α-quartz SiO2(0001) with 9.7 geminal silanols per nm², Cl atom (bonded to B; one of 3 alike) of intact adsorbed BCl3, coverage 0.70 per nm² / r2SCAN on r2SCAN+rVV10 geometries / ground-state Bader charge of Cl -0.71 e / Bader charge on Cl in the core-hole state, including the charge of the hole 0.04 e / adsorbate's uptake of Bader electrons in response to core ionisation (overstates the charge transfer) 0.09 / range of initial-state Cl 2p3/2 core-level shifts among like atoms (max − min) 0.31 eV
bare Si(100) in the p(2×2) buckled-dimer reconstruction, Cl atom (bonded to Zr; one of 2 alike) of intact adsorbed ZrCl4, coverage = 0.85/nm2 / r2SCAN on r2SCAN+rVV10 geometries (remark: partly dissociated, with a bond stretched by over 18%; at best metastable, as a reacted form is lower) / ground-state Bader charge of Cl -0.59 e / Bader charge on Cl in the core-hole state, including the charge of the hole 0.06 e / adsorbate's uptake of Bader electrons in response to core ionisation (overstates the charge transfer) 0.41